We ran r2SCAN on cubic HfMo$_2$Mn (F-43m, #216) and found that its mean density of states in a window of roughly ±0.2 eV centred on E$_F$ is 0.792 states/eV per atom and its Fermi velocity averaged over the Fermi surface is 3.999 10⁵ m/s.
We ran LDA (VWN) on ScCuPb (P63mc) and found that its mean density of states in a window of roughly ±0.2 eV centred on E$_F$ is 0.217 states/eV per atom.
When LaPdCuLi (R3m) (+1.2% shear strain between [11-20] and [1-100]) is calculated with HSE06, the mean density of states in a window of roughly ±0.2 eV centred on E$_F$ is 0.397 states/eV per atom, the Fermi velocity averaged over the Fermi surface is 5.369 10⁵ m/s, the E$_{strained}$ − E$_{unstrained}$ is 0.258 meV per atom and the stress in shear is 0.317 GPa.
We ran LDA on monoclinic Au$_4$Ag$_2$Sn$_3$ (C2/m, #12) and found that its mean density of states in a window of roughly ±0.2 eV centred on E$_F$ is 0.307 states/eV per atom.
When tetragonal Ba$_2$AlO$_4$ (I4/mmm, #139) is calculated with r2SCAN+D4, the mean density of states in a window of roughly ±0.2 eV centred on E$_F$ is 1.034 states/eV per atom.
When trigonal Ti$_2$W$_2$Cu$_3$ (P3m1, #156) is calculated with r2SCAN+SOC, the mean density of states in a window of roughly ±0.2 eV centred on E$_F$ is 0.764 states/eV per atom.
We ran PBEsol on Fe4IrIn5 (P4/mmm) (remark: doubtful: the average over energy may be far from the value at the Fermi level itself, and can even change the other way) and found that its mean density of states in a window of roughly ±0.2 eV centred on E$_F$ is 1.083 states/eV per atom.
We ran HSE06 on cubic ScFe$_4$Ga (F-43m, #216) (parallel spins) and found that its mean density of states in a window of roughly ±0.2 eV centred on E$_F$ is 0.317 states/eV per atom, its degree of spin polarisation around E$_F$ is -3.34 % and its highest spin magnetic moment among all atomic sites is 2.849 μB.